{"compound": "Hf0.5Zr0.5O2 (polar orthorhombic Pca2₁) doped with La on 6.25% of the cation sublattice and charge-balanced by vacancies on 1.56% of O sites", "system": "(111) film at -1% biaxial strain, one quasi-random Hf15Zr15La2O63 cell", "method": "r2SCAN+rVV10", "mean qB(La) [e]": 2.14, "mean qB(Hf) [e]": 2.72, "mean qB(Zr) [e]": 2.68, "mean qB(O) [e]": -1.35}
{"compound": "monoclinic (P21/c) HfO2 with La on 6.25% of the cation sites and Ta on 6.25% of the cation sites", "system": "clamped to the polar phase's (001) plane at 0% biaxial strain, in its own lowest orientation, one quasi-random Hf28La2Ta2O64 cell", "method": "r2SCAN+rVV10", "mean qB(La) [e]": 2.14, "mean qB(Hf) [e]": 2.72, "mean qB(Ta) [e]": 3.03, "mean qB(O) [e]": -1.35}
{"compound": "polar orthorhombic Hf0.5Zr0.5O2 whose cation sites are 12.5% La and 6.25% Ce, with 3.12% of the O sites vacant to compensate", "system": "stress-free, one quasi-random Hf13Zr13La4Ce2O62 cell", "method": "r2SCAN+rVV10", "remark": "the polar phase is strongly distorted", "mean qB(La) [e]": 2.15, "mean qB(Hf) [e]": 2.72, "mean qB(Zr) [e]": 2.68, "mean qB(Ce) [e]": 2.40, "mean qB(O) [e]": -1.35}
{"compound": "centrosymmetric orthorhombic (Pbcn) HfO2 with La dopants on 6.25% and Nb dopants on 6.25% of the metal sites", "system": "stress-free, one quasi-random Hf28La2Nb2O64 cell", "method": "r2SCAN+rVV10", "mean qB(La) [e]": 2.17, "mean qB(Hf) [e]": 2.73, "mean qB(Nb) [e]": 2.89, "mean qB(O) [e]": -1.35}
{"compound": "polar orthorhombic (Pca21) ZrO2 with La on 6.25% of the cation sites and compensating vacancies on 1.56% of the O sites", "system": "(111) film at -2% biaxial strain, one quasi-random Zr30La2O63 cell", "method": "r2SCAN+rVV10", "mean qB(La) [e]": 2.14, "mean qB(Zr) [e]": 2.68, "mean qB(O) [e]": -1.34}